DFT results

| compound | case | functional | remark | lower bound on log10 of the ratio of uptake rates, Cu(111) to SiO2, at 150 °C | lower bound on log10 of the ratio of uptake rates, Cu(111) to SiO2, at 250 °C | lower bound on log10 of the ratio of uptake rates, Cu(111) to SiO2, at 350 °C | upper bound of log_10(r_Cu(111)/r_SiO2), r = uptake rate, at 150 °C | upper bound of log_10(r_Cu(111)/r_SiO2), r = uptake rate, at 250 °C | upper bound of log_10(r_Cu(111)/r_SiO2), r = uptake rate, at 350 °C |
|---|---|---|---|---|---|---|---|---|---|
| pristine Cu(111) compared to a-SiO2 with a surface OH density of 4.1 per nm² | initial uptake of RuO4 after the inhibitor pyrrole (100 Pa; a layer with a one-molecule gap in each cell wherever it stays), under 10 Pa of precursor | transition-state theory on rev-vdW-DF2//r²SCAN+rVV10 (no better than guessing on published processes) | this method missed its lab check on sticking probabilities; first steps on ideal surfaces, not a film's selectivity; one patch of a glass that a learned potential made; the limits are for a further step that takes 1 s or no time; the slab has a lower form; this approach missed its lab check on selectivity; uptake on Cu(111) is rough; uptake on SiO2 is rough | 12.2 | 10.7 | 9.6 | 24.7 | 23.1 | 21.9 |